Computed values

Task: estimate the r2SCAN+rVV10 with HSE06 band edges result for B4C (010) on top of rhombohedral GeTe (11-20).
Answer: valence offset (film less substrate) -2.05 eV and conduction offset (film less substrate) 1.03 eV

Task: estimate the r2SCAN with HSE06 band edges result for a Ni2B contact to diamond (110) (remark: this method failed its lab check).
Answer: electron barrier 4.36 eV and hole barrier 0.93 eV

Task: estimate the a dielectric-dependent hybrid + SOC result for the SrTiO3/KTa0.5Nb0.5O3 heterojunction on SrTiO3(001) (remark: this method failed a lab check: barrier for electrons).
Answer: electron barrier from the first layer into the second -0.456 eV

Task: estimate the r2SCAN+rVV10 with HSE06 band edges result for the Mo (100)/α-In2Se3 monolayer (tetrahedral In down) contact (remark: the sheet didn't stay whole; this method failed a lab check: a barrier's change between two contacts, against spectra).
Answer: electron barrier 0.429 eV and hole barrier 1.109 eV

Q: What does r2SCAN+rVV10 with HSE06 band edges give for a film of TmTl (111) on Ca2Sn (100) (remark: this method failed a lab check: a barrier's change between two metals on one substrate; 4f levels left out)?
A: The electron barrier is 0.32 eV and the hole barrier is 0.06 eV.

Q: What does HSE06 + SOC give for AlAs0.6875Sb0.3125/AlAs on GaAs(001)?
A: The electron barrier from the first layer into the second is 0.036 eV, the hole barrier from the first layer into the second is 0.646 eV, the computed first layer's gap is 1.289 eV and the computed second layer's gap is 1.971 eV.

Task: estimate the r2SCAN+rVV10 with HSE06 band edges result for BaO2 (001) on top of MgSiAs2 (001).
Answer: valence offset (film less substrate) 0.01 eV and conduction offset (film less substrate) 2.11 eV

Q: What does HSE06 + SOC give for InP/In0.875Al0.125As0.4375P0.5625 on InP(001)?
A: The electron barrier from the first layer into the second is -0.033 eV, the hole barrier from the first layer into the second is -0.186 eV, the computed first layer's gap is 1.384 eV and the computed second layer's gap is 1.165 eV.